GdGaAl2O6 (space group Cm); PBEsol; volumetric mass density 5.403 g/cc; average distance from each atom to its closest neighbor 1.843 Å; cell length a 12.53 Å; b-axis length 3.175 Å; lattice constant c 5.923 Å; angle β between the conventional lattice vectors a and c 100.4 degrees
hafnium zirconium niobium oxide (HfZr₂NbO₈) (space group P4̄m2, no. 115), -0.75% (001) biaxial strain; PBE; cell length a 3.573 Å; lattice constant c 10.47 Å; volumetric mass density 7.231 g/cc; average distance from each atom to its closest neighbor 2.058 Å; shortest bond length from Zr to its first coordination sphere 2.067 Å; longest Zr bond length in the first coordination shell 2.069 Å